Relaxed structures from a DFT study of MeOH adsorbed on bare amorphous Al2O3

They can include metastable forms and reference structures, such as a clean host or a free molecule. Learned potentials proposed many of the starting structures, and made any amorphous part.

A slab (Al36CH10O58), relaxed in r2SCAN+rVV10 with the first 52 atoms held:
105
Lattice="10.3634 0 0 -0.0736 10.699 0 0 0 27" pbc="T T F"
H 0.559 4.656 5
H 9.607 0.713 5.199
H 5.632 10.403 5.731
O 0.467 5.129 5.829
O 9.748 10.666 5.761
H 9.216 6.821 6.071
O 5.081 10.394 6.52
H 5.85 3.325 6.611
H 1.074 0.032 6.696
O 8.667 6.339 6.703
O 9.895 2.857 6.856
O 7.309 9.059 6.923
O 7.394 1.112 7.008
O 5.21 2.731 7.013
O 2.407 3.369 7.13
Al 9.449 4.684 7.081
Al 1.776 5.05 7.104
O 2.843 6.349 7.106
Al 8.641 10.293 7.097
O 1.708 0.529 7.281
Al 1.059 2.227 7.485
Al 5.694 1.061 7.626
O 7.882 4.029 7.639
O 9.609 8.793 7.656
Al 8.473 2.212 7.85
Al 5.698 9.097 7.78
Al 8.071 7.673 7.858
O 3.776 9.044 8.201
Al 3.864 3.176 8.336
O 0.419 4.942 8.326
O 9.387 0.712 8.424
Al 3.141 7.388 8.432
O 4.031 1.361 8.509
O 6.329 7.542 8.528
Al 2.936 10.63 8.5
O 5.972 10.427 8.972
Al 6.879 4.149 9.114
O 0.801 2.328 9.245
O 5.134 4.168 9.174
Al 10.305 8.272 9.16
O 1.593 7.613 9.329
O 9.011 7.104 9.36
O 7.605 2.534 9.503
O 2.728 4.054 9.619
Al 0.226 0.58 9.739
O 4.096 6.629 9.674
Al 0.954 4.024 9.782
O 1.936 10.629 9.955
O 7.274 5.504 10.122
Al 5.875 6.843 10.183
O 9.971 9.604 10.252
Al 4.009 4.947 10.604
Al 5.861 10.121 10.678
Al 8.943 6.019 10.759
Al 8.113 1.847 11
O 10.126 4.612 10.985
Al 1.89 7.192 11.059
O 9.784 1.357 11.176
O 6.247 8.403 11.161
O 7.279 0.349 11.4
O 0.166 7.334 11.517
O 2.478 5.627 11.624
O 5.222 5.925 11.646
O 4.388 10.562 11.588
O 4.538 3.455 11.726
Al 2.484 10.379 11.691
Al 10.109 8.991 11.89
O 2.609 8.523 11.963
O 2.257 1.441 12.34
O 7.551 2.722 12.471
O 8.533 5.884 12.478
O 0.783 10.234 12.547
Al 0.425 1.283 12.685
O 8.557 8.986 12.725
Al 6.892 8.356 12.828
Al 3.438 2.602 12.858
Al 5.892 3.234 12.875
Al 9.874 4.625 12.88
Al 7.908 10.611 12.995
O -0.007 2.926 13.21
Al 4.88 0.034 13.359
Al 2.388 5.37 13.392
Al 5.123 6.033 13.368
O 4.958 1.799 13.569
O 6.384 9.943 13.591
O 9.117 0.887 13.821
O 0.703 5.61 13.777
Al 2.753 8.353 13.789
O 2.956 3.863 13.893
O 3.54 6.671 13.911
O 6.431 7.088 13.859
Al 8.713 2.614 13.968
O 6.082 4.633 13.954
Al 7.749 5.785 14.114
O 3.584 9.822 14.105
O 8.711 4.3 14.366
Al 0.009 7.009 14.581
O 1.233 8.15 14.582
O 8.781 6.868 15.076
O 7.432 2.334 15.385
H 6.96 3.162 15.566
H 7.55 0.37 15.931
H 5.913 1.078 16.052
C 6.975 1.244 16.22
H 7.169 1.491 17.263

A slab (Al36CH10O58), relaxed in r2SCAN+rVV10 with the first 52 atoms held:
105
Lattice="10.3634 0 0 -0.0736 10.699 0 0 0 27" pbc="T T F"
H 0.559 4.656 5
H 9.607 0.713 5.199
H 5.632 10.403 5.731
O 0.467 5.129 5.829
O 9.748 10.666 5.761
H 9.216 6.821 6.071
O 5.081 10.394 6.52
H 5.85 3.325 6.611
H 1.074 0.032 6.696
O 8.667 6.339 6.703
O 9.895 2.857 6.856
O 7.309 9.059 6.923
O 7.394 1.112 7.008
O 5.21 2.731 7.013
O 2.407 3.369 7.13
Al 9.449 4.684 7.081
Al 1.776 5.05 7.104
O 2.843 6.349 7.106
Al 8.641 10.293 7.097
O 1.708 0.529 7.281
Al 1.059 2.227 7.485
Al 5.694 1.061 7.626
O 7.882 4.029 7.639
O 9.609 8.793 7.656
Al 8.473 2.212 7.85
Al 5.698 9.097 7.78
Al 8.071 7.673 7.858
O 3.776 9.044 8.201
Al 3.864 3.176 8.336
O 0.419 4.942 8.326
O 9.387 0.712 8.424
Al 3.141 7.388 8.432
O 4.031 1.361 8.509
O 6.329 7.542 8.528
Al 2.936 10.63 8.5
O 5.972 10.427 8.972
Al 6.879 4.149 9.114
O 0.801 2.328 9.245
O 5.134 4.168 9.174
Al 10.305 8.272 9.16
O 1.593 7.613 9.329
O 9.011 7.104 9.36
O 7.605 2.534 9.503
O 2.728 4.054 9.619
Al 0.226 0.58 9.739
O 4.096 6.629 9.674
Al 0.954 4.024 9.782
O 1.936 10.629 9.955
O 7.274 5.504 10.122
Al 5.875 6.843 10.183
O 9.971 9.604 10.252
Al 4.009 4.947 10.604
Al 5.886 10.11 10.679
Al 8.946 6.034 10.779
Al 8.094 1.832 10.996
O 10.149 4.618 10.999
Al 1.829 7.176 11.054
O 6.29 8.395 11.148
O 9.776 1.367 11.179
O 7.246 0.372 11.476
O 0.104 7.344 11.498
O 4.395 10.536 11.549
O 2.461 5.628 11.616
O 5.21 5.947 11.645
O 4.563 3.487 11.713
Al 2.522 10.351 11.696
O 2.538 8.51 11.947
Al 10.087 9.02 11.926
O 2.34 1.485 12.227
O 7.577 2.804 12.413
Al 0.589 1.372 12.526
O 8.521 5.819 12.498
O 0.764 10.309 12.557
Al 3.49 2.628 12.838
Al 6.907 8.344 12.826
O 8.54 9.061 12.777
Al 5.919 3.273 12.855
Al 9.895 4.652 12.887
Al 7.791 10.631 13.138
O 0.001 2.885 13.19
Al 4.847 0.042 13.328
Al 2.389 5.382 13.378
Al 5.13 6.058 13.365
O 4.995 1.807 13.521
O 6.275 9.864 13.595
O 0.714 5.588 13.806
Al 2.686 8.366 13.77
Al 8.726 2.638 13.863
O 2.941 3.859 13.875
O 6.083 4.654 13.932
O 3.535 6.692 13.905
O 6.447 7.085 13.863
O 3.424 9.918 13.959
Al 7.737 5.749 14.146
O 8.679 0.977 14.177
O 8.702 4.236 14.443
O 1.204 8.119 14.585
Al 0.088 6.88 14.895
O 8.774 6.794 15.107
H 1.802 4.461 16.205
H 2.571 6.036 16.536
O 0.535 6.092 16.58
C 1.766 5.361 16.818
H 10.119 5.558 16.792
H 1.836 5.125 17.878

A slab (Al36CH10O58), relaxed in r2SCAN+rVV10 with the first 52 atoms held:
105
Lattice="10.3634 0 0 -0.0736 10.699 0 0 0 27" pbc="T T F"
H 0.559 4.656 5
H 9.607 0.713 5.199
H 5.632 10.403 5.731
O 0.467 5.129 5.829
O 9.748 10.666 5.761
H 9.216 6.821 6.071
O 5.081 10.394 6.52
H 5.85 3.325 6.611
H 1.074 0.032 6.696
O 8.667 6.339 6.703
O 9.895 2.857 6.856
O 7.309 9.059 6.923
O 7.394 1.112 7.008
O 5.21 2.731 7.013
O 2.407 3.369 7.13
Al 9.449 4.684 7.081
Al 1.776 5.05 7.104
O 2.843 6.349 7.106
Al 8.641 10.293 7.097
O 1.708 0.529 7.281
Al 1.059 2.227 7.485
Al 5.694 1.061 7.626
O 7.882 4.029 7.639
O 9.609 8.793 7.656
Al 8.473 2.212 7.85
Al 5.698 9.097 7.78
Al 8.071 7.673 7.858
O 3.776 9.044 8.201
Al 3.864 3.176 8.336
O 0.419 4.942 8.326
O 9.387 0.712 8.424
Al 3.141 7.388 8.432
O 4.031 1.361 8.509
O 6.329 7.542 8.528
Al 2.936 10.63 8.5
O 5.972 10.427 8.972
Al 6.879 4.149 9.114
O 0.801 2.328 9.245
O 5.134 4.168 9.174
Al 10.305 8.272 9.16
O 1.593 7.613 9.329
O 9.011 7.104 9.36
O 7.605 2.534 9.503
O 2.728 4.054 9.619
Al 0.226 0.58 9.739
O 4.096 6.629 9.674
Al 0.954 4.024 9.782
O 1.936 10.629 9.955
O 7.274 5.504 10.122
Al 5.875 6.843 10.183
O 9.971 9.604 10.252
Al 4.009 4.947 10.604
Al 5.887 10.108 10.679
Al 8.945 6.035 10.778
Al 8.094 1.828 10.993
O 10.147 4.618 10.998
Al 1.832 7.176 11.053
O 6.291 8.393 11.149
O 9.777 1.366 11.179
O 7.249 0.367 11.473
O 0.108 7.344 11.496
O 2.464 5.628 11.617
O 5.209 5.951 11.649
O 4.396 10.536 11.55
O 4.559 3.49 11.718
Al 2.524 10.354 11.692
O 2.544 8.511 11.943
Al 10.091 9.018 11.926
O 2.343 1.485 12.23
O 7.574 2.798 12.408
Al 0.591 1.37 12.526
O 8.52 5.826 12.498
O 0.769 10.308 12.554
Al 3.489 2.629 12.846
Al 6.91 8.34 12.826
O 8.544 9.057 12.776
Al 5.919 3.274 12.856
Al 9.892 4.654 12.885
Al 7.795 10.627 13.133
O 0.005 2.886 13.185
Al 4.851 0.041 13.329
Al 2.389 5.378 13.378
Al 5.134 6.058 13.37
O 4.997 1.807 13.523
O 6.279 9.863 13.593
O 0.713 5.588 13.799
Al 2.69 8.367 13.763
Al 8.728 2.633 13.85
O 2.937 3.858 13.886
O 6.085 4.653 13.934
O 3.533 6.69 13.913
O 6.453 7.085 13.871
O 3.434 9.913 13.967
O 8.69 0.972 14.168
Al 7.747 5.751 14.153
O 8.698 4.229 14.427
O 1.205 8.133 14.577
Al 0.106 6.876 14.904
O 8.799 6.777 15.117
H 1.378 4.179 16.25
O 0.878 6.196 16.521
H 10.034 4.559 16.591
H 1.795 6.47 16.642
C 0.701 4.787 16.85
H 0.875 4.655 17.915

A slab (Al36CH10O58), relaxed in r2SCAN+rVV10 with the first 52 atoms held:
105
Lattice="10.3634 0 0 -0.0736 10.699 0 0 0 27" pbc="T T F"
H 0.559 4.656 5
H 9.607 0.713 5.199
H 5.632 10.403 5.731
O 0.467 5.129 5.829
O 9.748 10.666 5.761
H 9.216 6.821 6.071
O 5.081 10.394 6.52
H 5.85 3.325 6.611
H 1.074 0.032 6.696
O 8.667 6.339 6.703
O 9.895 2.857 6.856
O 7.309 9.059 6.923
O 7.394 1.112 7.008
O 5.21 2.731 7.013
O 2.407 3.369 7.13
Al 9.449 4.684 7.081
Al 1.776 5.05 7.104
O 2.843 6.349 7.106
Al 8.641 10.293 7.097
O 1.708 0.529 7.281
Al 1.059 2.227 7.485
Al 5.694 1.061 7.626
O 7.882 4.029 7.639
O 9.609 8.793 7.656
Al 8.473 2.212 7.85
Al 5.698 9.097 7.78
Al 8.071 7.673 7.858
O 3.776 9.044 8.201
Al 3.864 3.176 8.336
O 0.419 4.942 8.326
O 9.387 0.712 8.424
Al 3.141 7.388 8.432
O 4.031 1.361 8.509
O 6.329 7.542 8.528
Al 2.936 10.63 8.5
O 5.972 10.427 8.972
Al 6.879 4.149 9.114
O 0.801 2.328 9.245
O 5.134 4.168 9.174
Al 10.305 8.272 9.16
O 1.593 7.613 9.329
O 9.011 7.104 9.36
O 7.605 2.534 9.503
O 2.728 4.054 9.619
Al 0.226 0.58 9.739
O 4.096 6.629 9.674
Al 0.954 4.024 9.782
O 1.936 10.629 9.955
O 7.274 5.504 10.122
Al 5.875 6.843 10.183
O 9.971 9.604 10.252
Al 4.009 4.947 10.604
Al 5.896 10.113 10.683
Al 8.926 6.023 10.763
Al 8.141 1.824 10.995
O 10.139 4.643 10.981
Al 1.865 7.194 11.061
O 6.311 8.394 11.146
O 9.81 1.32 11.246
O 7.254 0.376 11.471
O 2.465 5.63 11.622
O 5.212 5.954 11.643
O 0.151 7.377 11.557
Al 2.524 10.358 11.645
O 4.403 10.519 11.568
O 4.567 3.494 11.704
O 2.639 8.504 11.943
Al 10.086 9.051 11.907
O 2.364 1.475 12.142
O 7.569 2.812 12.389
O 8.535 5.867 12.496
O 0.837 10.249 12.517
Al 0.655 1.332 12.72
Al 3.48 2.615 12.799
Al 5.914 3.268 12.847
Al 6.919 8.349 12.827
O 8.557 9.078 12.799
Al 9.886 4.651 12.865
O 10.333 2.923 13.141
Al 7.783 10.652 13.136
Al 4.837 0.041 13.342
Al 2.393 5.367 13.386
Al 5.132 6.059 13.362
O 4.986 1.806 13.514
O 6.272 9.864 13.59
Al 8.713 2.66 13.836
O 2.909 3.827 13.848
O 0.709 5.604 13.795
Al 2.732 8.359 13.756
O 6.081 4.655 13.921
O 3.536 6.683 13.909
O 6.447 7.09 13.863
Al 7.727 5.75 14.147
O 3.42 9.934 14.052
O 8.641 1.006 14.19
O 8.69 4.258 14.413
H 1.837 0.259 14.635
O 1.26 1.044 14.556
Al 0 7.018 14.572
O 1.22 8.172 14.569
O 8.784 6.839 15.076
H 0.871 2.791 15.533
C 1.131 1.768 15.789
H 2.089 1.768 16.308
H 0.359 1.306 16.405

A slab (Al36CH10O58), relaxed in r2SCAN+rVV10 with the first 52 atoms held:
105
Lattice="10.3634 0 0 -0.0736 10.699 0 0 0 27" pbc="T T F"
H 0.559 4.656 5
H 9.607 0.713 5.199
H 5.632 10.403 5.731
O 0.467 5.129 5.829
O 9.748 10.666 5.761
H 9.216 6.821 6.071
O 5.081 10.394 6.52
H 5.85 3.325 6.611
H 1.074 0.032 6.696
O 8.667 6.339 6.703
O 9.895 2.857 6.856
O 7.309 9.059 6.923
O 7.394 1.112 7.008
O 5.21 2.731 7.013
O 2.407 3.369 7.13
Al 9.449 4.684 7.081
Al 1.776 5.05 7.104
O 2.843 6.349 7.106
Al 8.641 10.293 7.097
O 1.708 0.529 7.281
Al 1.059 2.227 7.485
Al 5.694 1.061 7.626
O 7.882 4.029 7.639
O 9.609 8.793 7.656
Al 8.473 2.212 7.85
Al 5.698 9.097 7.78
Al 8.071 7.673 7.858
O 3.776 9.044 8.201
Al 3.864 3.176 8.336
O 0.419 4.942 8.326
O 9.387 0.712 8.424
Al 3.141 7.388 8.432
O 4.031 1.361 8.509
O 6.329 7.542 8.528
Al 2.936 10.63 8.5
O 5.972 10.427 8.972
Al 6.879 4.149 9.114
O 0.801 2.328 9.245
O 5.134 4.168 9.174
Al 10.305 8.272 9.16
O 1.593 7.613 9.329
O 9.011 7.104 9.36
O 7.605 2.534 9.503
O 2.728 4.054 9.619
Al 0.226 0.58 9.739
O 4.096 6.629 9.674
Al 0.954 4.024 9.782
O 1.936 10.629 9.955
O 7.274 5.504 10.122
Al 5.875 6.843 10.183
O 9.971 9.604 10.252
Al 4.009 4.947 10.604
Al 8.886 5.926 10.695
Al 5.907 10.153 10.662
Al 8.056 1.712 11.025
O 10.148 4.616 10.977
Al 1.935 7.293 11.098
O 6.306 8.42 11.123
O 9.801 1.373 11.166
O 7.274 0.261 11.405
O 2.496 5.702 11.618
O 5.233 5.959 11.615
O 4.471 10.634 11.584
O 4.609 3.52 11.706
Al 2.628 10.443 11.696
O 0.267 7.571 11.876
O 2.737 8.611 11.902
Al 10.069 9.275 11.962
O 2.405 1.595 12.147
Al 0.67 1.454 12.447
O 7.608 2.776 12.424
O 8.678 5.927 12.449
O 0.872 10.419 12.559
Al 6.986 8.605 12.743
Al 5.968 3.313 12.846
Al 3.548 2.683 12.857
Al 9.925 4.561 12.87
O 8.687 9.122 13.059
O -0.017 2.833 13.226
Al 5.203 6.192 13.314
Al 5.004 0.133 13.359
Al 2.458 5.445 13.402
O 5.045 1.897 13.563
O 0.744 5.569 13.677
O 6.588 7.201 13.705
Al 2.806 8.466 13.741
Al 0.023 7.172 13.779
O 6.39 9.937 13.792
Al 8.695 2.618 13.917
O 2.994 3.919 13.872
O 6.149 4.764 13.86
O 3.617 6.779 13.881
Al 7.747 5.775 14
O 3.539 10.014 13.957
O 8.71 4.297 14.325
O 1.244 8.183 14.385
Al 8.04 10.2 14.467
O 8.589 1.107 14.622
O 8.964 6.894 14.847
H 8.658 7.73 15.321
O 8.337 9.187 15.835
H 10.15 9.108 16.835
C 9.142 9.512 16.965
H 9.214 10.595 17.095
H 8.694 9.079 17.861
